Simulation summary

| Formula | Symmetry | Theory | Remark | Result |
|---|---|---|---|---|
| hexagonal TaCo | P63/mmc, No. 194 | r2SCAN | - | Fermi-level density of states g(EF) in the presence of SOC 0.84 per eV per atom; SOC-corrected cohesive energy 6.19 eV atom⁻¹ |
| hexagonal yttrium oxyselenide | P63/mmc, No. 194 | r2SCAN | - | density of states effective mass for electrons 1.0 m_e; Nc at 300 K 2.7e+19 cm⁻³; ΔE to next CB 0.39 eV; mh 0.98 m_e; hole density-of-states effective mass 2.0 m_e; effective density of states for holes at T = 300 K 7.1e+19 cm⁻³ |
| triclinic BaY2Si2O7F2 | P-1, No. 2 | r2SCAN shifted to the HSE06 gap | - | index of refraction at 37° to the b-axis for a wavelength of 589 nm 1.71; principal refractive index at 589 nm (axis inclined 32° to c) 1.72; refractive index at 589 nm for light polarized at 22° to a 1.73 |
| Ca2MgPt4Ge3 | P-4m2 | r2SCAN | elastically unstable | stiffness matrix element C11 127 GPa; stiffness matrix element C12 75.1 GPa; stiffness matrix element C13 109 GPa; stiffness matrix element C33 167 GPa; stiffness matrix element C44 40.7 GPa; stiffness matrix element C66 -8.7 GPa |
| tetragonal Ni2PdZn4 | I4/mmm, No. 139 | r2SCAN | - | worst-axis ρ0λ 17.8 ×10⁻¹⁶ Ω m² |
| trigonal MgMnSnF6 | P312, No. 149 | HSE06 | - | calculated minimum direct band gap 5.07 eV; bandgap calculated with spin–orbit coupling (SOC) 4.47 eV |
| monoclinic Rb4PtO4 | C2/m, No. 12 | r2SCAN | - | 4p-projected electron count per Rb site in the occupied bands 5.9; rubidium 4p band centre (filled states only, valence band top at zero) -11.19 eV; 5d-projected electron count per Pt site in the occupied bands 7.7; platinum 5d band centre (filled states only, valence band top at zero) -4.20 eV; 2p-projected electron count per O site in the occupied bands 5.1; oxygen 2p band centre (filled states only, valence band top at zero) -2.56 eV |
| trigonal CrPaZrO6 | P-31c, No. 163 | r2SCAN+U | - | mean net atomic charge of Cr from Bader analysis 1.94 e; mean net atomic charge of Pa from Bader analysis 2.92 e; mean net atomic charge of Zr from Bader analysis 2.62 e; mean net atomic charge of O from Bader analysis -1.25 e |
| trigonal Sr9Sb3N2 | P-3m1, No. 164 | r2SCAN+rVV10 | - | 5s-projected electron count per Sb site in the occupied bands 1.8; EF-referenced center of mass of the occupied Sb 5s partial DOS -9.89 eV; 5p-projected electron count per Sb site in the occupied bands 4.9; EF-referenced center of mass of the occupied Sb 5p partial DOS -3.10 eV; 2p-projected electron count per N site in the occupied bands 4.9; EF-referenced center of mass of the occupied N 2p partial DOS -2.98 eV |
| trigonal PbAm3I8 | P3m1, No. 156 | r2SCAN+rVV10 | - | average electron effective mass 0.45 m_e |
| NbOBr2Cl | C2 | r2SCAN+rVV10 | - | first-order pressure coefficient of the electronic gap -24.1 meV/GPa; calculated band gap volume deformation potential 0.39 eV; calculated direct band gap deformation potential ∂Eg,dir/∂ln V 0.22 eV; hydrostatic bulk modulus 16.1 GPa |
| tetragonal Ti4WGa3 | I4/mmm, No. 139 | r2SCAN | - | avg. Bader vol. (Ti) 11.1 Å³; avg. Bader vol. (W) 23.0 Å³; avg. Bader vol. (Ga) 19.1 Å³ |
| RbCuO | I4/mmm | r2SCAN + spin-orbit coupling | - | hole-band spin splitting 0.00 meV; valence-band spin-splitting constant 0.00 eV Å; CB spin splitting 0.00 meV; conduction-band spin-splitting coefficient α 0.00 eV Å |
| rhombohedral Ni3PtGa3Al | R3, No. 146 | r2SCAN | - | mean net atomic charge of Ni from Bader analysis -0.57 e; mean net atomic charge of Pt from Bader analysis -1.43 e; mean net atomic charge of Ga from Bader analysis 0.43 e; mean net atomic charge of Al from Bader analysis 1.85 e |
| trigonal CsYVCl6 | P312, No. 149 | r2SCAN+U+rVV10 | - | magnetisation μ0M 0.12 T |
| rhombohedral Ba4LuIr3O12 | R-3m, No. 166 | HSE06 | - | calculated Eg 0.63 eV |